Computed values

A Ga-on-B substitution in hafnium dodecaboride (HfB12) (Fm-3m) (2.08% Ga-doped) was studied in r2SCAN+rVV10+SOC, where its density of states within about 0.4 eV of the Fermi level equals 0.112 states/eV per atom.

The neutral As vacancy (next to 4 Ga) in As3 B1 Ga3 N1 (P1) (simulation box of 32 atoms) was studied in DFT (LDA), where its density of states within about 0.4 eV of the Fermi level equals 0.169 states/eV per atom.

α-Ta2C (P-3m1) was studied in PBEsol+SOC, where its density of states within about 0.4 eV of the Fermi level equals 0.270 states/eV per atom.

Within r2SCAN+SOC, Pd8AgGa2 (C2/m) is found to have a density of states within about 0.4 eV of the Fermi level of 0.508 states/eV per atom.

Within DFT-PBEsol, Ca5 Cu2 In1 (Fmmm) is found to have a density of states within about 0.4 eV of the Fermi level of 0.691 states/eV per atom.

Fe1 Hf3 (Cmcm) was studied in DFT-r2SCAN, where its density of states within about 0.4 eV of the Fermi level equals 1.083 states/eV per atom.

Within DFT-PBEsol, the neutral Rh vacancy in Rh1 Ta3 (Pm-3n) (simulation box of 32 atoms) is found to have a density of states within about 0.4 eV of the Fermi level of 0.763 states/eV per atom.

Within SOGGA, C5 Hf1 Zr4 (I4/mmm) is found to have a density of states within about 0.4 eV of the Fermi level of 0.145 states/eV per atom.

Within DFT (LDA), Ge1 Ir1 Ti1 (P-6m2) is found to have a density of states within about 0.4 eV of the Fermi level of 0.638 states/eV per atom.

C3 Hf2 O1 Zr2 (R-3m) was studied in BEEF-vdW, where its density of states within about 0.4 eV of the Fermi level equals 0.294 states/eV per atom.

A neutral Ti-on-Al antisite (next to 8 Al, 1 Ti and 3 W) in TiWAl6 (C2/m) (24-atom cell) was studied in LAK, where its density of states within about 0.4 eV of the Fermi level equals 0.367 states/eV per atom.

Within DFT-PBEsol, neutral antisite Mg on the Ga sublattice in Ga1 Mg1 Pt2 (P6_3/mmc) (simulation box of 32 atoms) is found to have a density of states within about 0.4 eV of the Fermi level of 0.397 states/eV per atom.

A neutral interstitial C atom in Fe6 In1 N2 Zn1 (Fm-3m) (simulation box of 40 atoms) was studied in DFT-HSE06, where its density of states within about 0.4 eV of the Fermi level equals 0.288 states/eV per atom, its spin polarisation near the Fermi level equals -53.53 %, its net spin moment of the cell equals 55.07 μB and its largest spin moment on one atom equals 2.462 μB.

Ga1 Mg3 Sn4 Sr2 (P-4m2) was studied in DFT-r2SCAN, where its density of states within about 0.4 eV of the Fermi level equals 0.246 states/eV per atom.

Within DFT-r2SCAN, neutral antisite La on the Rh sublattice (site 2 of 3) in Ag1 La2 Rh4 Sb3 (P-4m2) (simulation box of 30 atoms) (remark: doubtful: the average over energy may be far from the value at the Fermi level itself, and can even change the other way) is found to have a density of states within about 0.4 eV of the Fermi level of 0.518 states/eV per atom.

Within DFT-PBEsol, Gd1 La1 O2 (R-3m) is found to have a density of states within about 0.4 eV of the Fermi level of 0.515 states/eV per atom, a spin polarisation near the Fermi level of -25.92 % and a largest spin moment on one atom of 6.691 μB.